## gaseous TePh2⁺, doublet, cation of: diphenyltellurium
ωB97X-D3(BJ) results
Te-C distance (center to ligand): 2.050 Å
C-Te-C angle: 101 degrees

## gaseous TeMe(NEt2)⁺, doublet, cation of: (diethylamido)(methyl)tellurium
ωB97X-D3(BJ) results
remark: the ion is at best metastable
Te-C distance (center to ligand): 2.099 Å
Te-N distance: 1.955 Å
C-Te-N angle: 98 degrees